Computed values

crystal	symmetry	case	functional	remark	result
Gd2ZnAs2O	R-3m	gap: own, wavelength: 248, period: 100, width: 30, height: 150	Meep, on r2SCAN with the gap of VASP's LAK	-	extinction ratio of the wire grid at 248 nm 33.7 dB; WGP transmittance at 248 nm 44 %
triclinic Na₂MgCd₃Al₂Te₈	P1	-	Meep, on r2SCAN with the gap of HSE06	-	extinction ratio of the wire grid at 248 nm 43.6 dB; WGP transmittance at 248 nm 42 %
CsRbMgCd2Te4	P212121	-	Meep, on r2SCAN+rVV10 with the gap of HSE06	-	extinction ratio of the wire grid at 248 nm 41.9 dB; WGP transmittance at 248 nm 43 %
LiBa3GaP2H2S	Pmm2	-	Meep, on r2SCAN with the gap of HSE06	-	extinction ratio of the wire grid at 248 nm 40.7 dB; WGP transmittance at 248 nm 43 %
orthorhombic ScTaNbO₂N₃	Cmc2₁	-	Meep, on r2SCAN with the gap of HSE06	-	extinction ratio of the wire grid at 248 nm 41.1 dB; WGP transmittance at 248 nm 42 %
VMoO5F	P21	gap: HSE06, wavelength: 248, period: 100, width: 30, height: 150	Meep, on r2SCAN with the gap of HSE06	-	extinction ratio of the wire grid at 248 nm 40.6 dB; WGP transmittance at 248 nm 39 %
cubic TiSn₆O₈	F4̄3m	-	Meep, on r2SCAN with the gap of HSE06	-	extinction ratio of the wire grid at 248 nm 24.5 dB; WGP transmittance at 248 nm 49 %
rhombohedral La₂NiOs₃	R3̄m	-	Meep, on r2SCAN	-	extinction ratio of the wire grid at 248 nm 29.6 dB; WGP transmittance at 248 nm 51 %
monoclinic Ti₃V₂O₁₁	C2	-	Meep, on r2SCAN+U with the gap of HSE06	-	extinction ratio of the wire grid at 248 nm 40.4 dB; WGP transmittance at 248 nm 40 %
Cs8Mg3Zn9Te16	P2	gap: HSE06, wavelength: 248, period: 100, width: 30, height: 150	Meep, on r2SCAN with the gap of HSE06	-	extinction ratio of the wire grid at 248 nm 57.1 dB; WGP transmittance at 248 nm 40 %
CaLaAgSe3	Pnma	-	Meep, on r2SCAN with the gap of HSE06	-	extinction ratio of the wire grid at 248 nm 52.2 dB; WGP transmittance at 248 nm 41 %
hexagonal barium zirconium sulfide (BaZrS₃)	P6₃/mmc	gap: HSE06, wavelength: 248, period: 100, width: 30, height: 150	Meep, on r2SCAN+U with the gap of HSE06	-	extinction ratio of the wire grid at 248 nm 27.9 dB; WGP transmittance at 248 nm 46 %
Pb6ZrO8	P21/c	gap: HSE06, wavelength: 248, period: 100, width: 30, height: 150	Meep, on r2SCAN with the gap of HSE06	a lower bound	extinction ratio of the wire grid at 248 nm 66.1 dB
rhombohedral Ni₂PdPtO₆	R3	gap: G0W0, wavelength: 248, period: 100, width: 30, height: 150	Meep, on r2SCAN+U with the gap of VASP's G0W0@r2SCAN	-	extinction ratio of the wire grid at 248 nm 40.7 dB; WGP transmittance at 248 nm 42 %
trigonal Li₂LuCu₂Te₄	P3̄m1	gap: HSE06, wavelength: 248, period: 100, width: 30, height: 150	Meep, on r2SCAN	-	extinction ratio of the wire grid at 248 nm 41.2 dB; WGP transmittance at 248 nm 41 %
Ir7PtBi6Sb3S7	R3	gap: G0W0, wavelength: 248, period: 100, width: 30, height: 150	Meep, on r2SCAN+rVV10 with the gap of G0W0@r2SCAN	-	extinction ratio of the wire grid at 248 nm 36.5 dB; WGP transmittance at 248 nm 45 %